ωB97M-V without VV10//ωB97X-D3(BJ) run on gaseous Sn(OH)(OiPr), name: hydroxo(isopropoxo)tin (remark: not checked against measurements) finished: mean electronic polarisability at zero frequency = 13.2 Å3
HSE06 on r2SCAN geometries run on amorphous InGaZnO4 of low density (5.53 g/cm³), O atom (neighbours Ga at 1.89 Å (which has 4 O), Zn at 1.99 Å (4 O), Ga at 2.10 Å (4 O), In at 2.25 Å (5 O); 2.25 Å from the defect) at an O vacancy (charge +1; the missing O was bonded to 1 In, 1 Ga and 2 Zn; nearest metals Ga at 1.8 Å, Zn at 2.0 Å, In at 2.3 Å, Zn at 2.6 Å and Ga at 3.5 Å) (remark: not checked against measurements; a learned potential made the glass; this form is never the stable one in HSE06) finished: isotropic component of the ¹⁷O hyperfine tensor = -72.2 MHz, principal ¹⁷O hyperfine coupling constant of smallest magnitude = -64.1 MHz, ¹⁷O hyperfine tensor eigenvalue of second-largest magnitude = -64.2 MHz, ¹⁷O hyperfine principal value (largest in magnitude) = -88.2 MHz
r2SCAN+rVV10 run on S/Ir(111) with 3.9 S atoms nm⁻² adsorbed on the originally clean surface, surface unit cell of 0.76 nm² (remark: this method missed its lab check on level shifts) finished: Φ = 5.24 eV, Δφ vs. the unmodified surface = -0.41 eV
scalar-relativistic r2SCAN run on an isolated pair of neutral Mg and Si atoms, lowest electronic state found, spin-unrestricted finished: net unpaired electron count at an internuclear distance of 0.1 Å = 2, net unpaired electron count at an internuclear distance of 0.125 Å = 2, net unpaired electron count at an internuclear distance of 0.15 Å = 2, net unpaired electron count at an internuclear distance of 0.2 Å = 0.00, net unpaired electron count at an internuclear distance of 0.25 Å = 0.00, net unpaired electron count at an internuclear distance of 0.3 Å = 0.00
PBE0-D3(BJ) run on gas-phase reaction SeH(SiH3) → SeH + SiH3 finished: bond dissociation enthalpy (BDE) at 298 K = 313.3 kJ mol⁻¹, reaction entropy at a temperature of 298 K and a pressure of 1 bar = 135 J/(mol K)
harmonic transition-state theory on RPBE//rev-vdW-DF2 run on C2H5* → C2H4* + H* on Al/Rh-terminated RhAl(110) finished: log10 k_fwd (s⁻¹) at 200 °C = 6.6, log10 k_fwd (s⁻¹) at 300 °C = 7.6, log10 k_fwd (s⁻¹) at 400 °C = 8.3, log10 of the reverse reaction rate per site in s⁻¹ at unit coverages and 300 °C = 4.1
rev-vdW-DF2 run on O–P bond scission of PO* to O* + P* over Mo(110) (remark: this method missed its lab check) finished: transition-state energy relative to the adsorbed reactant = 0.13 eV
optB88-vdW//rev-vdW-DF2 run on SiCl4 adsorbed on Si-terminated NiSi2(111) (remark: the same calculation in rev-vdW-DF2 missed its lab check) finished: adsorption energy E_ads (negative = bound) = -0.52 eV, formation energy (gas-phase references: HCl, SiH4, H2) = -3.77 eV
r2SCAN+rVV10 run on (001)-oriented ferroelectric PbTiO3 film (P4mm) sandwiched between short-circuited rhodium-terminated RhAl(001) electrodes, 16 cation planes thick, ending in TiO2 below and PbO above, CsCl-type RhAl strained to fit the film, abrupt single-domain model, polarized toward the top interface, planes counted from the interface that the polarization points away from (remark: not checked against measurements; the electrode is strained by up to 7.8%) finished: out-of-plane polar cation–anion displacement δz in cation plane 7 = 0.33 Å, out-of-plane polar cation–anion displacement δz in cation plane 8 = 0.44 Å, out-of-plane polar cation–anion displacement δz in cation plane 9 = 0.33 Å, out-of-plane polar cation–anion displacement δz in cation plane 10 = 0.44 Å, out-of-plane polar cation–anion displacement δz in cation plane 11 = 0.32 Å, out-of-plane polar cation–anion displacement δz in cation plane 12 = 0.44 Å
DFT-r2SCAN run on phosphorus segregated at the Mo(001)∥TiN(001) coincidence interface, solute coverage 1 atom per 0.79 nm², 8:9 coincidence cell, 45° rotation, TiN strained -0.7% and -0.7% (remark: not checked against measurements; an idealized interface, with no sites tried inside the TiN) finished: surface segregation energy, substitutional solute in bulk Mo to the TiN fracture surface, negative if bound = -0.23 eV
r2SCAN+rVV10 run on 2-atom cluster of tantalum on an α-cristobalite SiO2(101) slab terminated with 4.9 single silanols nm⁻², most stable of the structures adsorbed flat (remark: may include a change of the surface itself) finished: minimum Ta-Ta interatomic distance in the cluster = 2.29 Å, nearest-neighbor distance to a surface O atom = 2.00 Å, cluster charge by Bader (QTAIM) partitioning = 1.16 e, Hirshfeld-partitioned net spin moment on the supported cluster = 0.1 Bohr magnetons, cluster–support adhesion energy, E_adh (gas-phase cluster fixed in the adsorbed geometry as reference, positive for binding) = 2.41 eV
rev-vdW-DF2 run on Al(N(CH3)2)I adsorbed on Al-terminated θ-CuAl2(001) finished: net atoms-in-molecules (AIM) charge of the adsorbate = -0.03 e, work function change upon adsorption at one adsorbate per 1.46 nm² = 0.27 eV, highest harmonic vibrational frequency of the adsorbate = 2993 1/cm
LAK ΔSCF on r2SCAN geometries run on amorphous In-Zn-O with In:Zn = 1:2, O atom (neighbours In at 2.09 Å (which has 5 O), In at 2.10 Å (6 O), Zn at 2.15 Å (5 O), Zn at 2.15 Å (4 O); 2.5 Å from the defect) at interstitial H (charge -1; as H on metal; nearest metals Zn at 1.7 Å, Zn at 1.7 Å, Zn at 1.8 Å, Zn at 2.8 Å and In at 3.2 Å) (remark: not checked against measurements; a learned potential made the glass; it may ionize in a larger cell; usually not the lowest form at this charge; without the cell's charged background, about 0.2 eV higher per unit of positive charge) finished: O 1s core-level shift (CLS) from the mean O binding energy in the pristine film = -0.51 eV
ωB97M-V without VV10//ωB97X-D3(BJ) run on gaseous AsH2Et, name: ethylarsine (remark: not checked against measurements) finished: mean electronic polarisability at zero frequency = 8.93 Å3
r2SCAN+rVV10 run on R-type MoSe2 homobilayer with AbA BcB stacking, in-plane lattice strained +4% along both axes, site letters run upward, cations lowercase and anions uppercase (remark: not checked against measurements) finished: net electron gain of the top layer from the bottom layer = 2.00 ×10¹² cm⁻²
B2GP-PLYP-D3(BJ)//ωB97X-D3(BJ) run on the gas-phase dissociative electron attachment e⁻ + MoCpBr2 → MoBr2 + Cp⁻ (remark: not checked against measurements) finished: thermodynamic threshold energy at 0 K = 2.19 eV
ωB97X-D3(BJ) run on gaseous WF5(OiPr)⁻, doublet, anion of: pentafluoro(isopropoxo)tungsten finished: stockholder (Hirshfeld) charge on W = 0.68 e, lowest net atomic charge on F from Hirshfeld population analysis = -0.30 e, highest q_Hirshfeld among the F atoms = -0.26 e, Hirshfeld (stockholder) charge of the isopropoxy moiety = -0.21 e, Hirshfeld spin density on W = 0.79, minimum Hirshfeld spin population on any F atom = 0.00
r2SCAN-D4//PBE0-D3(BJ) run on the gas-phase reaction Rh(CH2CHCHCH2)Cp → Rh(CH2CHCHCH)Cp + H (remark: not checked against measurements) finished: ΔrH(298 K) = 392.3 kJ mol⁻¹
ωB97X-D3(BJ) run on pre-reaction complex of the gas-phase oxidative addition Co(CH2CHCH2)(CO)2 + Si2H6 → Co(CH2CHCH2)(SiH3)2(CO)2, spin singlet finished: ΔS(298 K, 1 bar) relative to separated reactants = -168.7 J/(mol K), internuclear distance R(Co–H) of the additional bond between the two reactant fragments = 1.51 Å, Mayer bond order for the additional inter-reactant Co-H bond = 0.50, net Hirshfeld charge on the first reactant moiety = 0.09 e
transition-state theory on ωB97M-V//r2SCAN+rVV10 run on amorphous Si3N4 with 4.3 NH2 and 4.3 NH per nm², reaction [C11H19O2]* + Hf(NMe2)4 → NMe2* + [C11H19O2]Hf(NMe2)3 (Hf(NMe2)4 = tetrakis(dimethylamido)hafnium) at a full inhibitor layer of 2,2,6,6-tetramethyl-3,5-heptanedione (enol) (bound by Hthd + NH2* → C11H19O2* + NH3; 1.7 per nm²), less one molecule per cell,, 1.16 nm² cell, gas at 10 Pa (remark: not checked against measurements; from a constrained structure, not a true saddle; its edge-sharing tetrahedra may be unusually reactive; one patch of a glass that a learned potential made; other bonds change too; the reference layer relaxed to a lower form; the slab has a lower form; with estimated vibrations) finished: log10 of the rate constant from the adsorbed state in s⁻¹ at 250 °C = -44.0
r2SCAN-D4//ωB97X-D3(BJ) run on MoOCl4 + SiH2Cl2 → MoH(O)Cl3 + SiHCl3 (gas-phase ligand exchange) (remark: not checked against measurements) finished: ΔrH(298 K) = -28.1 kJ mol⁻¹
B3LYP-D4/C-PCM with no outer waters run on [Mn(C3H4N2)(OH)(H2O)4]+ in water, octahedral, sextet, ligand bound by 1 ring N, protonated at ring N; ligand, in any protonation state: pyrazole finished: harmonic wavenumber of the highest-frequency mode = 3836 1/cm
rev-vdW-DF2 run on the reaction Ru(acac)2(CO)2* → Ru(acac)2(CO)* + CO* on Ru(0001) precovered with 1.3 acac per nm², 1.59 nm² cell, acac: acetylacetonate (remark: this method missed its lab check on clean surfaces' barriers; any barrier to entering the layer is left out) finished: ETS relative to the gas-phase reactant = -2.46 eV
DFT-PBEsol run on wurtzite AlN with Mg on 8.33% of the cation sites and Ta on 4.17% of the cation sites, stress-free, one quasi-random Al42Mg4Ta2N48 cell (remark: not checked against measurements) finished: lattice constant a = 3.151 Å, c = 5.008 Å